Calculated properties

As measured, unstrained Co1 Fe1 (phase not stated) has a band gap of 0 eV (metallic, no gap). DFT (PBEsol) gives Co1 Fe1 (Pm-3m) (-1% strain applied along the [111] axis) a calculated bandgap of 0.00 eV.

DFT (PBEsol) predicts that Cu1 H1 (P63mc) has a calculated bandgap of 0.59 eV.

DFT (PBEsol) gives Mo1 N2 Ti1 (P-6m2) (+1.2% strain applied along the [1-100] axis) a calculated bandgap of 0.00 eV.

DFT (PBEsol) gives Al2 As3 Ga1 (P3m1) a calculated bandgap of 0.85 eV.

revPBE gives MnAu2Al (Fm-3m) a calculated bandgap of 0.00 eV.

DFT (r2SCAN) predicts that Ba2 O6 Ru1 Ti1 (I4/mmm) (same cell size and shape as Sr2TiRuO6) has a calculated bandgap of 0.00 eV.

DFT (PBEsol) gives elpasolite-type Cs2AgInF6 a calculated bandgap of 1.91 eV.

B3LYP gives In1 N2 Sc1 (Pna21) a calculated bandgap of 3.49 eV.

WC predicts that Au3Zn (Pm-3m) has a calculated bandgap of 0.00 eV.

HSE06@PBE predicts that Mg3 O4 Zn1 (Pmm2) ((010)-plane biaxial strain: -1.5%) has a calculated bandgap of 3.80 eV.

HSE06@PBE predicts that PbSi5N8 (Pm) has a calculated bandgap of 3.00 eV.

DFT (PBEsol) predicts that cubic double perovskite Ba2ZnWO6 has a calculated bandgap of 2.98 eV.

DFT (PBE) gives ZrTi3Si4 (Pm) (+2.4% biaxial strain in the (100) plane) a calculated bandgap of 0.00 eV.

DFT-LDA predicts that Ga2AlAs3 (Imm2) has a calculated bandgap of 0.97 eV.

HSE06@PBE predicts that As1 O3 Pb1 (Fm-3m) (P = 8 GPa) has a calculated bandgap of 1.18 eV.

DFT (PBE) predicts that Cd1 S1 Se1 Sn1 (P4/mmm) (P = 2 GPa) has a calculated bandgap of 0.00 eV.

r2SCAN+rVV10 predicts that Mo3 Te8 W1 (Pmm2) ((010)-plane biaxial strain: +1%) has a calculated bandgap of 0.82 eV.

WC predicts that Al2 Cu1 Ni1 (Fm-3m) has a calculated bandgap of 0.00 eV.

GW (G0W0 from PBE) gives Nb1 Re1 S8 W2 (Pmm2) a calculated bandgap of 1.10 eV.

HSE06@PBE gives Pb2SiN2Cl2 (C2/m) (at 4 GPa) a calculated bandgap of 3.10 eV.

B3LYP predicts that Mo2 S1 Se3 (P-3m1) (P-3m1 ordering, 5% unlike pairs) has a calculated bandgap of 1.41 eV.

GW (G0W0 from PBE) gives Ge1 O6 Si2 (C2) a calculated bandgap of 7.82 eV.

Experimentally, unstrained ZrSi (B27, Pnma) has a band gap of 0 eV (metallic, no gap). DFT-LDA predicts that ZrSi (Fm-3m) (on the lattice of ZrAs) has a calculated bandgap of 0.00 eV.

r2SCAN+D3(BJ) predicts that In1 Li1 O1 (P4/mmm) has a calculated bandgap of 0.00 eV.